With rMS-RPBEl, we obtain for La6 O12 Ta1 (R-3) a near-Fermi-level density of states (DOS, window half-width ≈ 0.4 eV) of 0.879 states/eV per atom.

With DFT-LDA, we obtain for Rh1 Ru5(100) surface (C2/m) (d_slab = 4.7 Å) a work function φ of 4.70 eV.

With OFR2, we obtain for Ga3 Ir2 Pd1 (P4/mmm) a near-Fermi-level density of states (DOS, window half-width ≈ 0.2 eV) of 0.243 states/eV per atom.

Calculations on H1 K1 Pd1(100) surface (Cmcm) (d_slab = 10.9 Å) with HSE06 hybrid DFT yield a conduction band minimum below the vacuum level of 2.10 eV.